DFT results

NiCu5Al6 (space group Cmmm), neutral Al vacancy (next to 6 Al, 6 Cu and 2 Ni), 36-atom cell / DFT-HSE06 / DOS within ~0.4 eV of E_F 0.171 states/eV per atom